Computed values

clean Si(001)-2×1 with rebonded SB steps, reaction SiHCl3(g) → SiCl3* + H* (dissociative adsorption) at two neighbouring rebonded atoms at a step's foot (bare Si and bare Si), 4.73 nm² cell by transition-state theory on r2SCAN+rVV10 (remark: this method missed its lab check on barriers; a structure isn't fully relaxed; the steps were kept buckled, though a level form with spins is lower in some methods) → log k (base 10, s⁻¹) referenced to the adsorbed state, T = 800 °C 11.8, log k (base 10, s⁻¹) referenced to the adsorbed state, T = 1000 °C 11.9
Al-doped 4H-SiC (P6₃mc, 1.3×10²¹ cm⁻³, 2.78% of Si sites substituted), periodic array of neutral dopants, site beside 4 C (hexagonal), at the undoped r2SCAN lattice, site symmetry 3m, no spin-orbit coupling by r2SCAN (remark: not checked against measurements; another form is close in energy, and other methods may prefer it) → relative band velocity at E<sub>F</sub> (doped/undoped, with the dopant-array band-folding correction) 0.91, band-unfolding weight on the Fermi surface 79 %, Al band character at E<sub>F</sub> 3.4 %, host band weight on the substitution site before doping (at the Fermi surface) 0.7 %
dissociation of adsorbed CH<sub>2</sub> into adsorbed CH and H on Ir(211) by rev-vdW-DF2 (remark: this method missed its lab check) → E<sub>TS</sub> − E<sub>IS</sub>, with the adsorbed reactant as initial state 0.49 eV
gas-phase dissociation HfCl2(NEtMe) → HfCl(NEtMe) + Cl by B2GP-PLYP-D3(BJ)//ωB97X-D3(BJ) (remark: not checked against measurements; the spin-orbit correction may lower a closed shell slightly too much) → bond cleavage energy at 0 K 5.18 eV